Relaxed structures from a DFT study of these cases:
- an O vacancy with added S near the interface of HfO2/SiO2 on Si(001)
- an O vacancy near the interface of HfO2/SiO2 on Si(001)

They can include metastable forms and reference structures, such as a clean host or a free molecule. Learned potentials proposed many of the starting structures, and made any amorphous part.

A periodic cell (H4Hf33O129SSi122), relaxed in HSE06:
289
Lattice="10.8885 0 0 0 10.8885 0 1.0762 -0.3654 37.9438" pbc="T T T"
O 2.812 2.781 0.156
O 8.269 8.173 0.196
Si 9.43 9.306 0.244
Si 4.001 3.89 0.279
Si 1.563 1.77 0.42
Si 1.969 7.093 0.368
Si 4.053 9.44 0.398
Si 7.166 7.018 0.479
Si 7.477 1.843 0.57
Si 9.136 3.623 0.601
Si 0.201 8.19 1.526
Si 2.788 0.101 1.608
Si 5.635 2.827 1.643
Si 8.454 0.065 1.696
Si 2.998 5.512 1.704
Si 5.587 8.245 1.71
Si 0.06 2.814 1.835
Si 8.267 5.436 1.783
Si 4.222 1.436 2.958
Si 1.512 4.219 3.041
Si 9.734 6.852 2.976
Si 1.476 9.587 2.977
Si 6.981 9.633 3.009
Si 6.877 4.164 3.138
Si 4.299 6.865 3.106
Si 9.737 1.352 3.173
Si 5.576 0.086 4.348
Si 2.873 2.802 4.343
Si 8.345 8.231 4.329
Si 8.298 2.767 4.409
Si 0.163 5.55 4.409
Si 2.86 8.25 4.356
Si 0.205 0.008 4.469
Si 5.597 5.533 4.51
Si 6.916 1.431 5.739
Si 9.674 4.162 5.738
Si 1.508 6.913 5.746
Si 4.221 9.616 5.727
Si 1.546 1.446 5.754
Si 4.189 4.151 5.762
Si 6.998 6.92 5.771
Si 9.669 9.562 5.754
Si 2.885 0.094 7.12
Si 8.289 0.06 7.059
Si 5.573 2.803 7.091
Si 11.04 2.803 7.093
Si 2.846 5.539 7.09
Si 8.339 5.539 7.115
Si 11.029 8.23 7.119
Si 5.588 8.268 7.101
Si 9.631 1.435 8.405
Si 6.922 4.191 8.424
Si 4.206 6.893 8.447
Si 1.49 9.612 8.45
Si 4.24 1.465 8.477
Si 1.496 4.196 8.453
Si 9.689 6.885 8.504
Si 6.952 9.627 8.461
Si 8.279 2.822 9.746
Si 5.616 0.116 9.815
Si 10.957 0.058 9.762
Si 2.886 2.871 9.797
Si 5.565 5.537 9.801
Si 8.291 8.25 9.824
Si 2.849 8.254 9.812
Si 11.053 5.531 9.858
Si 1.462 1.46 10.99
Si 9.63 4.148 11.117
Si 4.266 9.607 11.122
Si 6.93 1.533 11.169
Si 4.229 4.227 11.229
Si 1.499 6.924 11.235
Si 6.925 6.876 11.166
Si 9.602 9.629 11.206
Si 2.835 0.133 12.293
Si 11.004 2.744 12.382
Si 8.227 0.153 12.531
Si 8.267 5.484 12.489
Si 5.593 8.245 12.548
Si 5.588 2.863 12.601
Si 2.926 5.636 12.622
Si 10.956 8.262 12.574
Si 4.073 1.474 13.748
Si 1.442 4.169 13.678
Si 1.563 9.676 13.694
Si 9.71 1.402 13.846
Si 9.571 6.836 13.889
Si 6.696 9.847 13.883
Si 6.965 4.206 14.008
Si 4.288 7.016 14.084
Si 2.507 2.618 14.99
Si 10.826 5.263 15.021
Si 0.468 0.27 15.113
Si 4.837 10.631 15.077
Si 8.678 3.014 15.151
Si 3.178 8.861 15.163
Si 6.059 5.991 15.325
O 1.443 1.509 15.541
O 9.758 4.156 15.64
Si 8.063 7.398 15.643
S 7.797 9.484 15.687
H 0.697 5.913 16.112
O 3.142 3.273 16.335
H 5.261 0.183 16.432
O 8.236 2.18 16.486
O 11.135 10.359 16.528
O 2.377 8.71 16.619
O 5.414 5.581 16.786
O 8.685 7.211 17.152
Si 1.161 9.399 17.474
Si 2.789 3.257 17.91
O 6.704 3.616 17.913
Si 8.014 2.675 18.011
O 1.279 3.816 18.136
Si 5.51 4.676 18.113
O 11.027 8.289 18.05
O 10.452 5.77 18.248
Si 9.827 7.239 18.293
O 2.857 1.765 18.518
O 9.424 3.343 18.493
O 4.04 4.107 18.52
O 1.85 10.219 18.692
Si 10.742 4.282 18.769
O 7.547 1.474 18.968
O 6.021 5.559 19.365
Si 2.135 0.711 19.502
O 9.098 7.562 19.727
O 0.687 1.338 19.929
O 6.806 10.013 19.99
Si 7.652 0.501 20.248
O 9.256 0.24 20.418
O 10.898 4.428 20.355
O 3.006 0.503 20.841
Si 6.46 5.132 20.861
Si 10.504 1.004 21.071
O 7.907 4.477 21.109
Si 9.278 7.891 21.3
Hf 6.096 8.736 21.304
O 5.353 4.1 21.476
O 7.188 1.142 21.649
O 6.457 6.594 21.576
O 10.417 8.89 21.646
O 3.325 5.703 21.691
Hf 9.774 4.379 21.899
O 4.248 8.167 21.895
O 10.082 2.327 21.978
O 1.646 7.665 22.144
O 7.93 8.479 22.091
O 2.914 3.091 22.168
Si 3.95 4.308 22.218
O 9.415 6.498 22.169
O 11.174 0.227 22.328
Si 3.101 7.139 22.382
O 5.522 10.183 22.582
Hf 3.179 0.991 22.757
Hf 0.785 9.184 23.138
O 11.336 4.756 23.201
O 2.684 9.909 23.283
Hf 7.633 6.578 23.39
Hf 6.649 0.796 23.53
O 4.944 1.859 23.561
O 1.654 1.778 23.747
O 3.896 4.528 23.875
O 6.524 4.946 23.862
Hf 10.504 1.483 23.975
O 8.468 1.924 24.048
O 8.909 4.803 24.01
O 3.416 7.154 24.056
O 5.941 7.552 24.101
Hf 4.518 9.143 24.14
Hf 1.898 3.782 24.216
O 11.536 7.778 24.666
O 10.701 10.546 24.74
Hf 10.48 5.994 24.76
O 8.79 7.404 24.826
O 6.27 10.115 24.909
Hf 5.09 5.859 25.02
O 3.757 0.287 25.088
Hf 7.549 3.549 25.056
O 11.059 3.003 25.283
O 6.613 1.63 25.539
O 1.426 5.436 25.495
Hf 4.577 2.137 25.703
O 2.762 2.962 25.93
O 5.628 3.955 25.968
Hf 2.212 7.274 26.033
O 3.754 8.733 26.034
O 6.746 6.223 26.355
O 3.805 5.984 26.535
O 8.65 9.73 26.54
O 9.841 5.959 26.638
Hf 8.345 7.543 26.815
Hf 10.571 10.383 26.805
Hf 6.874 10.611 26.771
O 1.494 0.729 26.873
O 8.028 3.715 26.947
O 1.326 9.078 26.886
Hf 3.062 10.432 26.918
O 9.964 1.41 27.061
Hf 0.979 2.666 27.19
O 4.725 0.876 27.364
O 6.537 8.797 27.58
Hf 6.552 4.885 27.929
O 10.018 7.905 28.039
O 1.992 6.869 28.087
O 7.292 1.104 28.204
O 10.425 3.87 28.225
O 2.274 3.753 28.346
Hf 8.912 2.454 28.401
O 4.94 3.669 28.512
Hf 3.426 5.429 28.52
O 8.07 6.14 28.571
Hf 10.002 5.817 28.766
O 5.258 6.375 28.872
O 2.814 9.683 28.885
O 10.662 10.293 28.883
Hf 0.878 8.476 28.989
Hf 5.621 1.85 29.218
O 0.951 1.83 29.372
O 7.332 3.425 29.428
Hf 5.789 8.317 29.405
O 5.429 10.471 29.673
O 3.754 1.487 29.917
O 11.107 6.905 30.127
Hf 2.376 2.943 30.227
O 9.302 1.84 30.293
O 2.915 5.082 30.399
O 7.404 8.209 30.381
Hf 3.629 10.349 30.539
Hf 10.918 0.452 30.599
O 9.568 4.626 30.763
O 4.436 8.467 30.914
O 0.942 9.332 30.895
O 5.875 2.469 31.261
Hf 7.952 3.217 31.415
O 1.965 0.829 31.619
O 1.081 3.662 31.684
Si 7.739 8.384 31.949
Si 10.604 4.477 31.981
O 3.526 3.363 32.078
O 7.087 4.898 32.09
Hf 11.185 7.84 32.146
O 9.195 7.813 32.197
O 9.902 0.066 32.295
O 2.421 7.193 32.271
O 7.493 9.922 32.35
Si 4.847 2.575 32.523
Hf 2.539 5.168 32.476
O 7.839 1.68 32.642
O 11.264 5.791 32.629
O 3.231 9.824 32.716
O 6.527 7.564 32.754
Si 8.435 0.224 32.945
O 4.268 1.1 32.902
Si 2.759 0.456 33.01
O 4.746 5.933 32.957
Hf 4.079 7.938 32.969
O 9.779 3.584 33.089
Si 6.395 5.917 33.096
O 5.44 3.299 33.857
O 11.195 8.709 33.928
O 1.927 0.771 34.32
O 2.448 5.21 34.437
O 7.197 5.825 34.51
O 8.273 0.063 34.57
Si 9.986 3.434 34.748
O 3.432 7.62 34.824
O 11.508 2.877 35.087
O 9.266 7.456 35.242
O 3.483 2.521 35.336
O 8.79 2.506 35.264
O 9.632 4.905 35.3
Si 1.952 1.946 35.448
Si 5.106 2.787 35.382
Si 2.449 6.468 35.445
Si 10.755 8.142 35.36
O 6.196 1.568 35.526
Si 8.487 6.059 35.478
Si 7.808 1.245 35.565
O 11.833 7.001 35.735
O 5.419 3.802 36.618
O 10.786 9.233 36.593
O 1.849 1.267 36.912
O 2.86 5.914 36.917
O 7.849 6.02 36.969
O 8.133 0.809 37.075
H 5.765 9.649 37.127
H 10.692 3.673 37.212
O 4.035 7.951 37.881

A periodic cell (H4Hf33O129SSi122), relaxed in HSE06:
289
Lattice="10.8885 0 0 0 10.8885 0 1.0762 -0.3654 37.9438" pbc="T T T"
O 2.869 2.722 0.16
O 8.333 8.113 0.215
Si 4.044 3.848 0.289
Si 9.475 9.266 0.263
Si 1.607 1.727 0.423
Si 2.018 7.056 0.369
Si 4.118 9.392 0.427
Si 7.213 6.975 0.499
Si 7.52 1.799 0.575
Si 9.188 3.574 0.621
Si 0.257 8.149 1.541
Si 2.84 0.053 1.622
Si 8.497 0.018 1.71
Si 5.685 2.782 1.658
Si 3.039 5.464 1.711
Si 5.647 8.196 1.747
Si 8.318 5.387 1.801
Si 0.115 2.761 1.855
Si 4.285 1.38 2.979
Si 9.799 6.796 2.993
Si 1.541 9.53 2.999
Si 7.05 9.575 3.044
Si 1.575 4.16 3.064
Si 4.354 6.8 3.123
Si 9.796 1.291 3.19
Si 6.937 4.105 3.159
Si 5.646 0.028 4.379
Si 2.942 2.743 4.372
Si 8.363 2.706 4.431
Si 0.229 5.491 4.433
Si 2.927 8.188 4.379
Si 8.42 8.17 4.364
Si 5.655 5.467 4.533
Si 0.269 10.835 4.491
Si 1.62 1.374 5.779
Si 6.996 1.364 5.776
Si 4.263 4.081 5.801
Si 9.748 4.092 5.763
Si 1.583 6.845 5.775
Si 7.07 6.842 5.793
Si 4.301 9.543 5.753
Si 9.75 9.498 5.794
Si 2.968 0.02 7.145
Si 8.377 0.001 7.107
Si 0.228 2.729 7.12
Si 5.65 2.727 7.132
Si 2.922 5.474 7.13
Si 8.406 5.454 7.144
Si 5.677 8.195 7.129
Si 0.226 8.159 7.157
Si 4.328 1.374 8.517
Si 9.734 1.365 8.467
Si 1.574 4.112 8.482
Si 7.015 4.089 8.478
Si 4.308 6.814 8.482
Si 9.757 6.805 8.521
Si 1.595 9.532 8.488
Si 7.042 9.552 8.496
Si 11.081 -0.019 9.813
Si 8.363 2.72 9.832
Si 2.968 2.78 9.825
Si 5.663 5.447 9.841
Si 5.708 0.023 9.868
Si 11.104 5.438 9.869
Si 2.974 8.188 9.854
Si 8.389 8.183 9.859
Si 1.581 1.375 11.069
Si 9.7 4.079 11.194
Si 1.584 6.826 11.187
Si 7.008 6.819 11.193
Si 4.382 9.531 11.216
Si 9.729 9.544 11.246
Si 7.039 1.384 11.263
Si 4.33 4.108 11.25
Si 2.988 0.087 12.407
Si 11.073 2.641 12.431
Si 8.354 -0.01 12.647
Si 5.689 2.744 12.648
Si 2.962 5.519 12.556
Si 8.348 5.474 12.554
Si 5.73 8.162 12.639
Si 11.121 8.172 12.565
Si 1.548 4.043 13.68
Si 1.699 9.582 13.739
Si 4.308 1.316 13.933
Si 9.802 1.305 13.935
Si 9.74 6.806 13.922
Si 7.036 4.146 14.013
Si 4.256 6.891 14.008
Si 7.077 9.509 14.115
Si 2.628 2.518 15.049
Si 10.954 5.173 15.05
Si 0.589 0.143 15.168
Si 8.737 2.971 15.172
Si 3.346 8.761 15.19
Si 5.154 10.388 15.206
Si 5.718 5.655 15.325
O 1.57 1.383 15.538
Si 8.412 8.008 15.477
O 9.863 4.075 15.647
H 0.855 5.796 16.133
O 2.962 3.316 16.414
O 8.145 2.221 16.494
S 6.84 7.027 16.481
H 5.419 -0.089 16.614
O 4.923 5.113 16.647
O 11.329 10.239 16.598
O 2.607 8.642 16.676
O 9.242 8.306 16.883
Si 1.419 9.342 17.551
O 6.386 3.446 17.948
Si 7.827 2.718 17.999
Si 2.502 3.362 17.957
O 10.053 5.977 17.952
O 0.994 3.974 18.073
Si 5.214 4.541 18.126
Si 9.924 7.577 18.177
O 11.405 8.214 18.279
O 2.593 1.876 18.545
O 9.147 3.557 18.46
Si 10.446 4.543 18.621
O 3.732 4.155 18.681
O 2.095 10.226 18.719
O 7.533 1.469 18.948
O 5.862 5.514 19.254
Si 2.067 0.735 19.532
O 9.096 7.821 19.582
O 11.422 1.165 19.872
O 6.632 10.091 19.964
O 10.66 4.773 20.193
Si 7.517 0.544 20.255
O 9.094 0.219 20.509
Si 6.335 5.183 20.773
O 2.928 0.631 20.884
Si 10.375 1.005 21.063
O 7.781 4.541 21.071
Si 9.196 8.005 21.194
Hf 5.966 8.804 21.277
O 5.244 4.166 21.441
O 6.334 6.663 21.456
O 7.03 1.238 21.62
O 3.226 5.782 21.674
O 10.334 8.959 21.656
Hf 9.678 4.465 21.81
O 10.029 2.414 21.869
O 4.124 8.252 21.881
O 9.289 6.579 22.022
O 7.828 8.553 21.988
O 2.815 3.176 22.192
Si 3.858 4.39 22.201
O 1.533 7.721 22.168
O 11.047 0.293 22.354
Si 2.995 7.209 22.376
O 5.412 10.266 22.573
Hf 3.113 1.062 22.798
O 11.247 4.812 23.14
Hf 0.686 9.254 23.151
Hf 7.557 6.643 23.284
O 2.585 9.978 23.29
Hf 6.557 0.87 23.513
O 4.872 1.96 23.574
O 1.562 1.843 23.741
O 6.449 5.029 23.82
O 3.82 4.626 23.855
O 8.831 4.882 23.92
Hf 10.419 1.566 23.952
O 8.387 2.008 23.986
O 3.334 7.232 24.047
O 5.866 7.623 24.02
Hf 4.433 9.21 24.118
Hf 1.82 3.855 24.177
Hf 10.402 6.048 24.716
O 11.436 7.848 24.675
O 10.621 10.638 24.743
O 8.699 7.445 24.756
O 6.2 10.177 24.892
Hf 7.481 3.629 25.008
Hf 5.028 5.942 24.986
O 3.693 0.361 25.068
O 10.979 3.089 25.264
O 1.354 5.507 25.447
O 6.56 1.7 25.519
Hf 4.522 2.213 25.711
O 2.696 3.029 25.894
O 5.571 4.032 25.93
Hf 2.141 7.334 26.011
O 3.695 8.795 26.02
O 6.677 6.294 26.328
O 3.738 6.044 26.506
O 8.595 9.781 26.511
O 9.761 6.012 26.591
Hf 6.814 -0.225 26.748
Hf 8.286 7.596 26.763
Hf 10.513 10.443 26.794
O 1.444 0.791 26.863
O 7.97 3.773 26.904
O 1.271 9.141 26.873
Hf 3.008 10.489 26.908
O 9.916 1.471 27.048
Hf 0.923 2.728 27.16
O 4.681 0.917 27.346
O 6.492 8.846 27.56
Hf 6.496 4.937 27.893
O 9.968 7.949 28.004
O 1.926 6.915 28.065
O 7.247 1.159 28.177
O 10.371 3.935 28.2
O 2.227 3.803 28.322
Hf 8.858 2.518 28.378
O 4.896 3.697 28.465
Hf 3.366 5.485 28.491
O 8.013 6.194 28.539
Hf 9.944 5.88 28.736
O 5.205 6.416 28.845
O 2.764 9.731 28.872
O 10.608 10.341 28.872
Hf 0.822 8.528 28.973
Hf 5.583 1.896 29.201
O 0.91 1.886 29.363
O 7.285 3.485 29.409
Hf 5.761 8.354 29.389
O 5.393 10.505 29.65
O 3.718 1.525 29.899
O 11.048 6.956 30.106
Hf 2.346 2.989 30.204
O 9.254 1.885 30.265
O 2.886 5.122 30.376
O 7.369 8.235 30.378
Hf 3.597 10.383 30.523
Hf 10.882 0.502 30.582
O 9.535 4.657 30.765
O 4.41 8.502 30.897
O 0.901 9.373 30.881
O 5.848 2.505 31.245
Hf 7.92 3.256 31.397
O 1.934 0.862 31.608
O 1.061 3.702 31.668
Si 7.71 8.426 31.943
Si 10.58 4.508 31.976
O 3.509 3.405 32.062
O 7.071 4.934 32.097
Hf 11.158 7.879 32.137
O 9.17 7.866 32.196
O 9.876 0.112 32.278
O 2.399 7.228 32.257
O 7.463 9.969 32.328
Si 4.824 2.609 32.514
Hf 2.515 5.203 32.459
O 7.816 1.725 32.636
O 11.241 5.828 32.612
O 3.205 9.854 32.699
O 6.51 7.605 32.763
Si 8.409 0.265 32.93
O 4.241 1.132 32.88
Si 2.733 0.486 32.995
O 4.735 5.97 32.954
Hf 4.057 7.97 32.959
O 9.785 3.604 33.096
Si 6.382 5.956 33.104
O 5.426 3.311 33.855
O 11.184 8.718 33.934
O 1.919 0.791 34.318
O 2.441 5.227 34.42
O 7.191 5.855 34.517
O 8.267 0.081 34.552
Si 9.993 3.446 34.752
O 3.42 7.641 34.817
O 11.515 2.889 35.104
O 3.488 2.53 35.346
O 8.802 2.512 35.272
O 9.631 4.914 35.307
O 9.265 7.465 35.257
Si 5.112 2.791 35.382
Si 2.451 6.476 35.439
Si 10.757 8.142 35.368
O 6.207 1.576 35.523
Si 1.958 1.952 35.458
Si 8.485 6.066 35.487
Si 7.819 1.252 35.568
O 11.834 6.998 35.736
O 5.438 3.792 36.629
O 10.805 9.221 36.612
O 1.877 1.255 36.918
O 2.88 5.912 36.903
O 7.862 6.007 36.985
O 8.155 0.798 37.071
H 10.742 3.63 37.234
H 5.843 9.6 37.163
O 4.11 7.897 37.899

A periodic cell (H4Hf33O130Si122), relaxed in r2SCAN:
289
Lattice="10.8885 0 0 0 10.8885 0 1.0762 -0.3654 37.9438" pbc="T T T"
O 2.862 2.691 0.103
O 8.323 8.071 0.163
Si 4.038 3.817 0.287
Si 9.463 9.23 0.268
Si 1.598 1.699 0.401
Si 2.002 7.009 0.376
Si 4.098 9.345 0.412
Si 7.203 6.934 0.483
Si 7.511 1.76 0.561
Si 9.178 3.536 0.598
Si 0.238 8.1 1.542
Si 2.818 0.007 1.605
Si 5.67 2.731 1.649
Si 3.022 5.417 1.717
Si 5.628 8.148 1.731
Si 8.472 10.864 1.709
Si 0.1 2.716 1.84
Si 8.301 5.342 1.788
Si 4.263 1.329 2.972
Si 9.778 6.745 2.995
Si 1.524 9.484 2.998
Si 7.023 9.525 3.04
Si 1.554 4.107 3.065
Si 4.34 6.756 3.124
Si 9.779 1.246 3.187
Si 6.923 4.055 3.155
Si 5.616 -0.027 4.382
Si 2.916 2.684 4.375
Si 8.341 2.652 4.441
Si 0.204 5.433 4.438
Si 2.905 8.135 4.386
Si 8.391 8.117 4.36
Si 5.635 5.413 4.533
Si 0.242 10.781 4.494
Si 1.594 1.314 5.789
Si 6.967 1.307 5.784
Si 4.238 4.025 5.802
Si 9.725 4.034 5.78
Si 1.557 6.785 5.783
Si 7.053 6.784 5.799
Si 9.711 9.444 5.796
Si 4.275 9.486 5.768
Si 8.34 -0.059 7.127
Si 5.617 2.67 7.142
Si 11.088 2.662 7.141
Si 2.895 5.406 7.143
Si 5.658 8.133 7.137
Si 2.933 -0.045 7.164
Si 8.379 5.392 7.163
Si 11.063 8.089 7.154
Si 4.297 1.315 8.534
Si 9.693 1.307 8.495
Si 1.55 4.039 8.508
Si 6.983 4.026 8.495
Si 4.295 6.744 8.485
Si 1.529 9.46 8.482
Si 7.009 9.485 8.525
Si 9.729 6.737 8.552
Si 2.926 8.114 9.812
Si 11.021 10.786 9.835
Si 5.669 -0.034 9.89
Si 2.936 2.703 9.868
Si 8.319 2.663 9.87
Si 5.64 5.379 9.871
Si 11.079 5.356 9.904
Si 8.351 8.105 9.897
Si 1.522 1.286 11.091
Si 1.61 6.729 11.188
Si 6.966 6.751 11.245
Si 4.284 9.468 11.172
Si 7.017 1.301 11.31
Si 4.324 4.026 11.291
Si 9.654 4.022 11.251
Si 9.684 9.46 11.297
Si 2.917 -0.001 12.442
Si 10.999 2.522 12.463
Si 11.15 8.076 12.536
Si 2.958 5.418 12.616
Si 8.333 5.44 12.649
Si 5.604 8.135 12.575
Si 5.675 2.663 12.709
Si 8.268 10.762 12.723
Si 1.525 3.891 13.682
Si 1.647 9.486 13.802
Si 4.229 1.247 13.959
Si 9.757 1.174 14.011
Si 9.861 6.735 13.96
Si 4.254 6.844 14.031
Si 7.027 4.067 14.09
Si 6.873 9.4 14.096
Si 2.547 2.38 15.099
Si 11.009 5.05 15.064
O 9.35 7.78 15.105
Si 8.767 2.899 15.232
Si 5.039 10.339 15.217
Si 0.528 -0.007 15.289
Si 5.873 5.764 15.331
Si 3.284 8.662 15.252
O 1.516 1.245 15.7
O 9.934 3.963 15.782
O 7.088 6.718 15.793
Si 7.955 8.172 15.973
H 0.986 5.624 16.125
O 2.951 3.238 16.44
H 5.38 -0.155 16.618
O 8.208 2.182 16.606
O 5.009 5.427 16.703
O 11.251 10.037 16.724
O 2.543 8.472 16.761
O 9.992 5.91 17.697
Si 1.378 9.166 17.657
O 6.49 3.681 17.866
Si 7.807 2.777 18.036
Si 2.576 3.287 17.995
Si 5.254 4.697 18.1
O 1.039 3.893 18.236
Si 10.446 4.506 18.444
O 0.564 7.983 18.498
O 2.652 1.816 18.635
O 9.18 3.522 18.621
O 3.807 4.15 18.649
O 2.07 10.114 18.792
Si 10.296 6.959 18.908
O 7.299 1.641 19.033
O 5.849 5.645 19.288
Si 2.099 0.641 19.584
O 9.128 7.68 19.774
O 10.598 5.477 19.905
O 0.593 1.064 19.982
O 6.599 10.168 20
Si 7.466 0.64 20.263
O 9.057 0.363 20.391
Si 6.342 5.322 20.786
O 2.981 0.571 20.943
Si 10.293 1.167 21.04
O 7.84 4.804 21.106
Si 9.224 8.152 21.331
Hf 5.946 8.894 21.307
O 10.028 2.746 21.401
O 5.3 4.256 21.464
O 6.31 6.791 21.497
O 10.381 9.164 21.588
O 7.047 1.292 21.677
Hf 9.761 4.655 21.742
O 3.226 5.827 21.682
O 4.099 8.323 21.922
O 7.831 8.675 22.059
O 2.875 3.196 22.196
Si 3.895 4.442 22.208
O 9.437 6.774 22.225
O 1.5 7.766 22.181
Si 2.97 7.256 22.39
O 10.689 0.534 22.492
O 5.355 10.36 22.599
Hf 3.171 1.102 22.826
O 11.332 4.869 23.063
Hf 0.666 9.345 23.173
Hf 7.567 6.69 23.287
O 2.534 10.04 23.314
Hf 6.597 0.89 23.547
O 4.934 2.028 23.615
O 1.547 1.853 23.734
O 8.901 4.888 23.822
O 6.497 5.07 23.83
O 3.85 4.673 23.861
O 8.489 2.036 23.972
O 5.873 7.663 24.043
O 3.327 7.275 24.06
Hf 4.424 9.242 24.126
Hf 1.847 3.873 24.164
Hf 10.446 1.52 24.275
Hf 10.436 6.101 24.667
O 11.452 7.894 24.658
O 8.69 7.464 24.779
O 10.721 10.526 24.828
O 6.219 10.185 24.894
Hf 7.545 3.653 24.974
Hf 5.057 5.977 24.997
O 3.725 0.39 25.052
O 11.05 3.21 25.315
O 1.395 5.555 25.402
O 6.641 1.724 25.526
Hf 4.586 2.248 25.731
O 2.756 3.047 25.886
O 5.629 4.055 25.922
Hf 2.162 7.358 26.007
O 3.728 8.819 26.034
O 6.704 6.311 26.337
O 3.765 6.064 26.507
O 8.588 9.785 26.503
O 9.827 6.045 26.565
Hf 6.798 -0.232 26.762
O 1.454 0.802 26.841
Hf 8.306 7.612 26.773
O 9.913 1.449 26.87
O 8.049 3.792 26.863
O 1.319 9.144 26.895
Hf 10.504 10.355 26.864
Hf 3.029 10.514 26.908
Hf 1.011 2.751 27.182
O 4.745 0.897 27.335
O 6.501 8.83 27.557
Hf 6.553 4.928 27.877
O 10.022 8.035 27.964
O 1.967 6.925 28.079
O 7.307 1.146 28.173
O 10.424 3.926 28.175
Hf 8.916 2.487 28.323
O 2.303 3.824 28.312
O 4.955 3.676 28.429
Hf 3.42 5.513 28.497
O 8.079 6.198 28.522
Hf 10.006 5.874 28.708
O 5.271 6.397 28.847
O 2.8 9.764 28.875
O 10.645 10.384 28.904
Hf 0.879 8.536 28.999
Hf 5.644 1.898 29.204
O 0.968 1.905 29.322
O 7.363 3.481 29.361
Hf 5.796 8.342 29.396
O 5.459 10.512 29.658
O 3.768 1.534 29.871
O 11.075 6.964 30.085
O 9.325 1.901 30.224
Hf 2.402 2.999 30.201
O 2.936 5.134 30.372
O 7.417 8.204 30.357
Hf 3.658 10.394 30.525
Hf 10.943 0.535 30.605
O 9.583 4.684 30.71
O 4.429 8.492 30.877
O 0.941 9.383 30.896
O 5.885 2.544 31.214
Hf 7.976 3.275 31.369
O 1.989 0.886 31.586
O 1.088 3.699 31.644
Si 10.61 4.521 31.941
Si 7.741 8.414 31.928
O 7.096 4.95 32.04
O 3.539 3.401 32.056
O 9.2 7.852 32.193
Hf 11.189 7.89 32.158
O 9.911 0.129 32.271
O 2.422 7.233 32.252
O 7.498 9.968 32.273
Si 4.871 2.623 32.502
Hf 2.548 5.204 32.463
O 7.834 1.723 32.576
O 11.269 5.832 32.6
O 6.526 7.606 32.743
O 3.242 9.857 32.686
O 4.301 1.129 32.84
Si 8.427 0.267 32.901
O 4.747 5.96 32.921
Si 2.783 0.497 32.983
O 9.777 3.608 33.033
Hf 4.077 7.968 32.971
Si 6.4 5.948 33.073
O 5.466 3.329 33.841
O 11.199 8.738 33.934
O 1.945 0.788 34.289
O 2.462 5.203 34.41
O 8.263 0.078 34.515
O 7.204 5.833 34.482
Si 9.995 3.44 34.708
O 3.432 7.612 34.809
O 11.521 2.885 35.034
O 8.792 2.512 35.213
O 9.264 7.463 35.22
O 3.498 2.542 35.293
O 9.653 4.916 35.251
Si 1.967 1.96 35.431
Si 5.125 2.8 35.373
Si 2.453 6.448 35.446
Si 10.756 8.138 35.367
Si 7.819 1.245 35.546
O 6.206 1.567 35.493
Si 8.495 6.055 35.464
O 11.831 6.975 35.694
O 5.445 3.791 36.621
O 10.811 9.204 36.611
O 1.868 1.257 36.88
O 2.861 5.863 36.898
O 8.171 0.775 37.033
O 7.867 5.969 36.952
H 5.822 9.552 37.141
H 10.722 3.58 37.199
O 4.092 7.845 37.868
